Calculated properties

a monoclinic FePO<sub>4</sub>(11-1) slab was studied in r²SCAN+U, where its surface energy equals 0.59 J/m².

Al<sub>2</sub>Ni<sub>4</sub>Ti<sub>3</sub> [No. 139] was studied in r²SCAN, where its bulk modulus equals 163 GPa.